In2Ga2P2SbAs in Pmm2 (1 + 1 superlattice) was studied in GGA-PBE, where its mean distance from Sb to its 4 nearest neighbours equals 2.717 Å.